Simulation summary

Calculations on a neutral Rh vacancy in Al3RhNb2 (space group #194) (36-atom supercell, referenced to the pure elements) with r2SCAN-L (remark: doubtful: it includes the strain energy of another functional's geometry) yield an energy of formation of 3.0 eV.
With r2SCAN, we obtain for Na substituting for Pb (site 3 of 7) in Pb7SSe4Te2 (space group Fmm2) (1 in 14) (remark: doubtful: the k-mesh, or the interpolation on it, may be too coarse) an a of 6.189 angstrom and a b of 6.211 angstrom.
With PBEsol, we obtain for Co2FeHf6N6 (space group #69) a theoretical band gap Eg of 0.0 eV.
With DD-PBE0, we obtain for a neutral In-on-vanadium antisite in indium vanadate (InVO4) (space group #30) (24 atoms/cell) (remark: doubtful) a total spin magnetic moment of the cell of 0.500 μB and a largest single-site spin moment (m_max) of 0.299 μB.
Calculations on AlNi4Ta2Ge5 (space group #139) with BEEF-vdW yield a volume of 14 A^3/atom.
Calculations on a (110)-cut slab of BeGeN2 (≈7-Å-thick layer with the outermost Be substituted by Ca, indices in the ordered crystal's lattice basis) with r2SCAN yield a theoretical minimum direct band gap of 1.192 eV.
Calculations on the (110) Mo5NbTa4 surface (space group #123) (6.8 Å slab) with HSEsol (remark: doubtful) yield a near-Fermi-level density of states (DOS, window half-width ≈ 0.2 eV) of 0.799 states/eV per atom.
Calculations on the (100) HgPb2S3 surface (space group #12) (12.0 Å slab) with HISS+SOC (remark: doubtful: it includes the strain energy of another functional's geometry) yield a γ_surf of 0.2 J/m².
Calculations on the (11-20) InNi2CoSb surface (space group #187) (8.2 Å slab) with PBEsol yield a near-Fermi-level density of states (DOS, window half-width ≈ 0.2 eV) of 0.898 states/eV per atom, a spin polarization around the Fermi energy of -22.96 % and a largest single-site spin moment (m_max) of 0.866 μB.
Calculations on a neutral Y-on-In antisite (site 1 of 3) in In3Sc2YN6 (space group #25) (24 atoms/cell) with DD-RSH-CAM yield a theoretical widest gap in the density of states around EF of 2.573 eV and a theoretical HOMO-LUMO energy gap ΔEHL of 2.573 eV.
With HSE06, we obtain for Al5InP2Sb4 (space group #8) an a of 18.50 angstrom, a b of 4.234 angstrom, a c lattice constant of 8.505 angstrom and a lattice parameter β (conventional cell) of 103.6 °.
Calculations on a two-dimensional crystal of tantalum diselenide (TaSe2) (space group #64) (2-layer stack) with HSE06+D3(BJ) yield a near-Fermi-level density of states (DOS, window half-width ≈ 0.2 eV) of 0.682 states/eV per atom.
With PBEsol, we obtain for a neutral Ga vacancy (10-fold site) in Ga4Mg7 (space group #187) (Mg-rich limit, 33-atom supercell) an energy of formation of 0.6 eV.
Calculations on Au at the Cu position in CuBa2O4 (space group #139) (1 out of 5) with r2SCAN yield a ΔE_sub of 0.4 eV.
With LDA, we obtain for Sn3Si2 (space group #44) a near-Fermi-level density of states (DOS, window half-width ≈ 0.4 eV) of 0.099 states/eV per atom.
Calculations on the (100) surface of TaTi2Si3 (space group P2/m) (11.2 Å film) with r2SCAN+SOC yield a theoretical band gap Eg of 0.0 eV.
Calculations on the (100) surface of HfIrGe (space group Pnma) (9.7 Å film) with r2SCAN+D3(BJ)+SOC yield a near-Fermi-level density of states (DOS, window half-width ≈ 0.2 eV) of 0.349 states/eV per atom.
Calculations on Lu at the U position in ZnNi4U (space group #216) (1 out of 4) with r2SCAN-L (remark: doubtful: it includes the strain energy of another functional's geometry) yield a ΔE_sub of -0.9 eV.
Calculations on a neutral La-on-Ga antisite (4-fold site) in Ga3CuIr4La2 (space group #115) (30-atom supercell, referenced to the pure elements) with HSE06 (remark: doubtful: it includes the strain energy of another functional's geometry) yield an energy of formation of 0.6 eV.
Calculations on the (010) In2IrLa surface (space group #63) (5.1 Å slab) with r2SCAN yield a workfunction of 2.9 eV.
With r2SCAN, we obtain for Zr8NO3 (space group #12) a near-Fermi-level density of states (DOS, window half-width ≈ 0.4 eV) of 0.410 states/eV per atom.
Calculations on the neutral Hf self-interstitial in Hf3C2Sb (space group #194) (36-atom supercell, referenced to the pure elements) with optB88-vdW (remark: doubtful: it includes the strain energy of another functional's geometry) yield an energy of formation of 5.4 eV.
Calculations on a two-dimensional crystal of 16H polytype of cadmium iodide (space group #186) (3-layer stack) with rVV10 yield a CBM depth below vacuum of 4.3 eV.
With r2SCAN, we obtain for Gd at the In position in delafossite copper indium oxide (1 out of 7) a ΔE_sub of -4.4 eV.